{"compound": "Ni₆Nb₂Ta₅", "system": "slab cut parallel to the (10-11) plane, ≈8-Å-thick layer with the outermost Nb substituted by Mo, indices in the ordered crystal's lattice basis", "method": "LDA", "D(E) averaged from about 0.2 eV below to about 0.2 eV above E_F [states/eV per atom]": 1.076}
{"compound": "Rh2Ge", "space_group": "Pnma", "system": "(100) surface, 10.8 Å film", "method": "HISS", "D(E) averaged from about 0.2 eV below to about 0.2 eV above E_F [states/eV per atom]": 0.434}
{"compound": "(001) NbTaC₂ surface", "space_group": "I4₁/amd, tetragonal", "system": "6.7 Å slab", "method": "vdW-DF", "D(E) averaged from about 0.2 eV below to about 0.2 eV above E_F [states/eV per atom]": 0.375}
{"compound": "(110) ZnRu₅Nb₄ surface", "space_group": "P4/mmm, tetragonal", "system": "8.9 Å slab", "method": "r2SCAN+D3(BJ)-ATM", "remark": "doubtful", "D(E) averaged from about 0.2 eV below to about 0.2 eV above E_F [states/eV per atom]": 0.582}